Calculated properties

When the reaction Ru(cymene)(tmm)(g) + 4 H2(g) → Ru(s) + 7 C2H4(g) (cymene: p-cymene, tmm: trimethylenemethane) is calculated with RPBE//rev-vdW-DF2 (remark: this method missed its lab check, putting depositions too far uphill), the electronic reaction energy ΔE_r is 0.59 eV, the Gibbs free energy change at 200 °C for gaseous reactants and products each at 1 bar is -1.46 eV, the Gibbs free energy change at 300 °C for gaseous reactants and products each at 1 bar is -1.94 eV and the Gibbs free energy change at 400 °C for gaseous reactants and products each at 1 bar is -2.41 eV.

When the Cl_i defect in C [Fd-3m, #227] (net charge +1 e) is calculated with DFT (PBEsol) (remark: from a small supercell, whose images affect the defect strongly), the on-site spring constant k_min of chlorine in the most compliant direction is 17.2 eV/Å², the middle eigenvalue of the on-site force-constant matrix of Cl is 52.0 eV/Å² and the on-site IFC of Cl (stiffest axis) is 113 eV/Å².

We ran r2SCAN meta-GGA on an H atom (neighbours Ga at 1.65 Å (which has 3 O), Zn at 1.66 Å (3 O); nearest O at 2.72 and 2.83 Å) at an O vacancy holding one H (charge -1; as H on metal; the missing O was bonded to 1 In, 1 Ga and 1 Zn; nearest metals Ga at 1.8 Å, Zn at 2.0 Å, In at 2.5 Å, Zn at 3.0 Å and Zn at 3.3 Å) in amorphous In-Ga-Zn oxide (In:Ga:Zn = 2:1:2) (remark: such values missed their lab check, which had only other elements; a learned potential made the glass; it may ionize in a larger cell; metals trap two of the electrons, and in HSE06 such forms are almost never as stable as charge +1; includes a lasting rearrangement of the glass) and found that its NQCC C_Q for ²H is 0.091 MHz and its quadrupole asymmetry parameter η is 0.15.

When a Zn atom (bonded to 4 O; 2.38 Å from the defect) at interstitial H (charge +1; as a hydroxyl; nearest metals Zn at 2.4 Å, Zn at 2.5 Å, Zn at 2.6 Å, In at 2.7 Å and Zn at 2.8 Å) in amorphous In-Zn oxide (In:Zn = 1:3) is calculated with r2SCAN meta-GGA (remark: such values missed their lab check; a learned potential made the glass; includes a lasting rearrangement of the glass), the C_Q(⁶⁷Zn) is 16.8 MHz and the quadrupole asymmetry parameter η is 0.41.

When the reaction O-H* + Hf(NEtMe)4 → O-Hf(NEtMe)3* + HNEtMe (Hf(NEtMe)4 = tetrakis(ethylmethylamido)hafnium) at a full inhibitor layer of aniline (bound by aniline + OH* → C6H6N* + H2O; 4.2 per nm²) on amorphous HfO2 with 6.7 OH per nm² (1.19 nm² cell) is calculated with rev-vdW-DF2//r2SCAN+rVV10 (remark: not checked against measurements; a surface atom is drawn up, over an unknown barrier; one patch of a glass that a learned potential made), the final-state energy with products adsorbed, relative to reactants at infinite separation is 0.24 eV and the reaction energy from the separated reactants to the separated products is 0.48 eV.

We ran r2SCAN meta-GGA on a Ga atom (neighbours O at 1.83, 1.87, 1.88 and 1.92 Å; nearest metal Ga at 2.73 Å; 2.25 Å from the defect) at an O vacancy (charge +2; the missing O was bonded to 2 Ga and 1 Zn; nearest metals Zn at 2.0 Å, Ga at 2.2 Å, Ga at 2.3 Å, Ga at 2.5 Å and Ga at 3.3 Å) in amorphous multicomponent oxide with In, Ga and Zn cations in a mole ratio of 2:1:1 (remark: such values missed their lab check; a learned potential made the glass) and found that its gallium-71 quadrupolar coupling C_Q is 39.6 MHz and its quadrupole asymmetry parameter η is 0.26.

When the reactant complex of the gas-phase protolysis MoOCl4 + N2H4 → MoO(NH2NH)Cl3 + HCl (singlet) is calculated with PBE0-D3(BJ)//ωB97X-D3(BJ) (remark: not checked against measurements), the H(298 K) − ΣH(free reactants, 298 K) is -89.2 kJ mol⁻¹.

When SiMe3F adsorbed on bare NiAl(110) (1.08 intact molecules per nm²) is calculated with rev-vdW-DF2 (remark: the same calculation in r2SCAN+rVV10 missed its lab check), the adsorption energy, negative when adsorption is favourable is -0.42 eV.